Calculated properties

Within r²SCAN, an O atom (bonded to 2 In and 2 Zn; 3.00 Å from the defect) at an O vacancy (charge +2; the missing O was bonded to 2 In and 2 Zn; nearest metals Zn at 2.1 Å, In at 2.1 Å, In at 2.5 Å, Zn at 2.7 Å and Zn at 3.3 Å) in amorphous In-Ga-Zn oxide (In:Ga:Zn = 1:1:2) (remark: not checked against measurements; a learned potential made the glass; without the cell's charged background, about 0.2 eV higher per unit of positive charge; with the core hole its sign may differ) is found to have an initial-state chemical shift of the O 1s binding energy from its mean in the defect-free film of 0.42 eV and an initial-state O 1s core-level binding energy shift relative to the same atom in the defect-free structure of 0.23 eV.
Within r²SCAN, an O atom (bonded to 3 In and 1 Zn; 2.85 Å from the defect) at an O vacancy (charge 0; the missing O was bonded to 2 In and 2 Zn; nearest metals In at 1.5 Å, Zn at 2.3 Å, In at 2.3 Å, Zn at 3.3 Å and Ga at 3.4 Å) in low-density non-crystalline InGaZnO4 (mass density 5.24 g/cm³) (remark: not checked against measurements; a learned potential made the glass; with the core hole its sign may differ) is found to have an initial-state chemical shift of the O 1s binding energy from its mean in the defect-free film of 0.33 eV and an initial-state O 1s core-level binding energy shift relative to the same atom in the defect-free structure of 0.33 eV.